the reaction MoO2(acac)2* + H* → MoO2(acac)* + Hacac* on Mo(110) (Hacac: acetylacetone (enol), acac: acetylacetonate) was studied in rev-vdW-DF2 (remark: this method puts whole depositions too far uphill), where its reaction energy (each species adsorbed separately) equals -0.34 eV.
Within r2SCAN+rVV10//rev-vdW-DF2, scission of surface-bound CNH into surface-bound NH and a carbon adatom on the Co/Si termination of CoSi$_{2}$(110) (remark: not checked against measurements) is found to have a reaction energy (each species adsorbed separately) of -0.74 eV.
The reaction O-H* + HfCp(NMe2)3 → O-Hf(C5H5)(NMe2)2* + HNMe2 (HfCp(NMe2)3 = (cyclopentadienyl)tris(dimethylamido)hafnium) at a full inhibitor layer of hexanethiol (bound by HexSH + OH* → C6H13S* + H2O; 4.2 per nm²), less one molecule per cell, on amorphous HfO$_{2}$ film surface with an areal OH density of 6.7/nm² (1.19 nm² supercell) was studied in r2SCAN+rVV10 (remark: not checked against measurements; a surface atom is drawn up, over an unknown barrier; one patch of a glass that a learned potential made), where its reaction energy (from the separated reactants to the adsorbed products) equals 0.29 eV and its reaction energy (from the separated reactants to the separated products) equals 0.38 eV.
Within RPBE//r2SCAN+rVV10, the etch step *NbOCl2 + *Cl → NbOCl3(g) (the Nb is an adatom, and takes Cl from the terrace) on Nb(110) with a terrace Cl density of 0.8 per nm² (1.23 nm² surface cell) (remark: not checked against measurements) is found to have a reaction energy (to the separated products) of 3.06 eV, a reaction energy (to the adsorbed products, before desorption) of 0.41 eV, a desorption energy of the gaseous product of 2.65 eV, a reaction energy (to the adsorbed product in its lowest form found) of 0.22 eV and a desorption energy of the gaseous product (from its lowest adsorbed form found) of 2.84 eV.
I atom transfer from adsorbed AlHI$_{2}$ to the Al-terminated Al$_{3}$Ta(110) surface, leaving AlHI* was studied in r2SCAN+rVV10//rev-vdW-DF2 (remark: this method puts whole depositions too far uphill), where its reaction energy (each species adsorbed separately) equals 0.57 eV.
Within optB88-vdW//rev-vdW-DF2, the reaction Ir(acac)* + H* → Ir* + Hacac* on Al/Ir-terminated IrAl(110) (Hacac: acetylacetone (enol), acac: acetylacetonate) (remark: this method puts whole depositions too far uphill) is found to have a reaction energy (each species adsorbed separately) of 0.53 eV.
The reaction O-H* + MoO2Cl2 → O-MoO2Cl* + HCl at a full inhibitor layer of trimethoxy(propyl)silane (bound by Si(nPr)(OMe)3 + H* → SiC5H13O2* + CH4O; 1.6 per nm²), less one molecule per cell, on amorphous Ta$_{2}$O$_{5}$ film surface with an areal OH density of 4.7/nm² (1.27 nm² supercell) was studied in HSE06-D3(BJ)//r2SCAN+rVV10 (remark: not checked against measurements; one patch of a glass that a learned potential made; the slab has a lower form), where its reaction energy (from the separated reactants to the separated products) equals -0.17 eV.
Within RPBE//rev-vdW-DF2, Pt(CO)$_{2}$ dissociation into Pt(CO) and CO on the Si-terminated (011) surface of PtSi (lattice axes b < a < c) (remark: this method puts whole depositions too far uphill) is found to have a reaction energy (each species adsorbed separately) of 0.20 eV.
Within optB88-vdW//rev-vdW-DF2, the reaction Ru(C2H5)(Cp)* → Ru(C2H5)* + (Cp)* on Ru(10-15) (remark: this method puts whole depositions too far uphill) is found to have a reaction energy (each species adsorbed separately) of -0.35 eV.
the surface reaction IrO$_{3}$_ads → IrO$_{2}$_ads + O_ads on single-crystal Ir(211) was studied in optB88-vdW//rev-vdW-DF2 (remark: this method puts whole depositions too far uphill), where its reaction energy (each species adsorbed separately) equals -1.39 eV.
Within ωB97M-V//r2SCAN+rVV10, the reaction N-H* + Mo(NMe2)4 → N-Mo(NMe2)3* + HNMe2 (Mo(NMe2)4 = tetrakis(dimethylamido)molybdenum) on a-Si$_{3}$N$_{4}$ with 4.3 NH$_{2}$/nm² and 4.3 NH/nm² (1.16 nm² supercell) (remark: not checked against measurements; its edge-sharing tetrahedra may be unusually reactive; one patch of a glass that a learned potential made; the slab has a lower form) is found to have a reaction energy (from the separated reactants to the separated products) of -0.53 eV.
Within r2SCAN+rVV10//rev-vdW-DF2, the surface reaction OH(ads) → H(ads) + O(ads) on Si-terminated NbSi$_{2}$(10$\bar{1}$2) (remark: not checked against measurements; the surface itself rearranges) is found to have a reaction energy (each species adsorbed separately) of -0.63 eV.